Simulation summary

With r²SCAN, we obtain for the (10-10) surface plane of Sr-Au-Cu compound SrAu2Cu in R-3m, no. 166 (film thickness 3.8 Å) a calculated E_gap of 0.00 eV.